First-principles data

According to r2SCAN+rVV10 on rev-vdW-DF2 geometries, an ordered monolayer of the sulfonic acid C4H10O3S (R-SO3H → RSO3* + ½ H2, R = butyl) on pristine W(110) (packing density 4.04 molecules/nm², 2 per supercell) (remark: this kind of calculation missed its lab check; such changes were mostly too negative) has a work function difference (coated minus uncoated) of -3.47 eV.